Simulation summary

## β-Si3N4(0001) terminated with 6.0 NH2 and 6.0 NH groups per nm², reaction N-H* + FeCp2 → N-Fe(C5H5)* + CpH (first ligand exchange), 1.50 nm² surface cell
transition-state theory on r2SCAN+rVV10 results
remark: this method missed its lab check on barriers; a spin crossing wasn't calculated; its electronic state is in doubt
log10 k (s⁻¹) for barrier crossing from the adsorbed state, 100 °C: -22.8
log10 k (s⁻¹) for barrier crossing from the adsorbed state, 200 °C: -15.1
log10 k (s⁻¹) for barrier crossing from the adsorbed state, 300 °C: -10.1
log10 k (s⁻¹) for barrier crossing from the adsorbed state, 400 °C: -6.6

## hydroxylated monoclinic HfO2(-111) with 2.3×10¹⁴ cm⁻² terminal and 2.3×10¹⁴ cm⁻² bridging OH groups, reaction O-Ta(NtBu)(NEt2)2* + H2O → O-Ta(NtBu)(NEt2)(OH)* + HNEt2 (co-reactant's ligand exchange; following O-H* + Ta(NtBu)(NEt2)3 → O-Ta(NtBu)(NEt2)2* + HNEt2; the grafted Ta is bonded to two O of the surface), 1.31 nm² surface cell
transition-state theory on rev-vdW-DF2//r2SCAN+rVV10 results
remark: r2SCAN+rVV10 missed its lab check on barriers; a higher saddle may lie on the way; the barrier may be largely the molecule's release from another site
log10 k (s⁻¹) for barrier crossing from the adsorbed state, 400 °C: 6.3

## α-cristobalite SiO2 (101) slab, NH2 coverage 4.9 nm⁻², etch step (*O)3Si(NH2) + HF(g) + H2O(g) → (*O)2SiF(NH2) + *OH + H2O(g) (HF breaking the Si-O back bond, with H2O as the proton's relay), 1.63 nm² surface cell
transition-state theory on HSE06-D3(BJ)//r2SCAN+rVV10 with a ωB97M-V cluster correction results
remark: r2SCAN+rVV10 missed its lab check on barriers; a lower path may exist; the products lie above the transition state; the surface is metastable, as it has a lower form
log₁₀ of the surface reaction rate constant k (s⁻¹) from the adsorbed state at 25 °C: -13.5
log₁₀ of the surface reaction rate constant k (s⁻¹) from the adsorbed state at 250 °C: -2.7
log₁₀ of the surface reaction rate constant k (s⁻¹) from the adsorbed state at 600 °C: 3.0

## otherwise adsorbate-free Si(001)(2×1) whose topmost atomic layer is Ge, reaction AsH* → As* + H* (decomposition of an adsorbed fragment; the group's H moves to a surface Ge atom that is bonded to its site) bridging neighbouring atoms of two dimers in one row (Ge and Ge), 2.36 nm² supercell
transition-state theory on HSE06-D3(BJ)//r2SCAN+rVV10 results
remark: r2SCAN+rVV10 missed its lab check on barriers
log₁₀(k/s⁻¹) for barrier crossing at 400 °C: 4.7
log₁₀(k/s⁻¹) for barrier crossing at 600 °C: 6.6
log₁₀(k/s⁻¹) for barrier crossing at 800 °C: 7.7
log₁₀(k/s⁻¹) for barrier crossing at 1000 °C: 8.5

## hydroxylated α-Al2O3(0001), with 15.3 bridging OH per nm², reaction O-Si(SiCl3)Cl2* + H2O → O-Si(SiCl3)Cl(OH)* + HCl (co-reactant's ligand exchange; following O-H* + Si2Cl6 → O-Si(SiCl3)Cl2* + HCl; the grafted Si is bonded to one O and two OH of the surface; SiCl3 = trichlorosilyl), 1.37 nm² supercell
transition-state theory on rev-vdW-DF2//r2SCAN+rVV10 results
remark: r2SCAN+rVV10 missed its lab check on barriers; the products lie above the transition state; the saddle may be that of another motion
log10 k for the surface reaction of the adsorbed reactant (k in s⁻¹, 300 °C): 8.0
log10 k for the surface reaction of the adsorbed reactant (k in s⁻¹, 400 °C): 8.7

## Ge(111):F with one F per top Ge, etch step (*Ge)3GeF + H2O(g) + H2O(g) → (*Ge)3Ge(OH) + HF(g) + H2O(g) (H2O replacing F, with a second H2O as the proton's relay), 1.25 nm² surface cell
transition-state theory on ωB97M-V//r2SCAN+rVV10 results
remark: r2SCAN+rVV10 missed its lab check on barriers; the products lie above the transition state
log10 k (k in s⁻¹) at 25 °C, starting from the adsorbed state: 10.5
log10 k (k in s⁻¹) at 250 °C, starting from the adsorbed state: 11.5
log10 k (k in s⁻¹) at 600 °C, starting from the adsorbed state: 12.0

## (111) face of silicon with all top-layer atoms singly terminated by OH, etch step (*Si)3Si(OH) + HF(g) + H2O(g) → (*Si)2SiF(OH) + *SiH + H2O(g) (HF breaking the Si-Si back bond, with H2O as the proton's relay), 1.15 nm² surface cell
transition-state theory on RPBE//r2SCAN+rVV10 results
remark: r2SCAN+rVV10 missed its lab check on barriers; a higher saddle may lie on the way
log₁₀ of the surface reaction rate constant k (s⁻¹) from the adsorbed state at 25 °C: -24.2
log₁₀ of the surface reaction rate constant k (s⁻¹) from the adsorbed state at 250 °C: -8.3
log₁₀ of the surface reaction rate constant k (s⁻¹) from the adsorbed state at 600 °C: 0.2